First-principles data

L10 NiCu in P4/mmm by LDA -> mean Fermi velocity 2.967 10⁵ m/s